Calculated properties

Calculations on a (-111) slab of Zn$_{4}$Ti$_{3}$Ge$_{3}$O$_{16}$ (#1) with r²SCAN (remark: may be polar) yield a surface energy σ of 1.15 J/m2.